Simulation summary

Task: estimate the r2SCAN on r2SCAN+rVV10 geometries result for the reaction Ti-O + HCl → Ti-Cl + H-O of one molecule with one Ti-O bond in TiO2 in non-crystalline form (at the bond with the lowest transition state found) (remark: barely checked against measurements; a learned potential made the glass; probably about 0.2 eV too low, to judge by coupled cluster on molecules; the search is unsure in glasses with a metal; the molecule may have easier ways to react; the attacked bond doesn't fully break).
Answer: activation energy relative to the molecule's lowest-energy state next to the bond 0.02 eV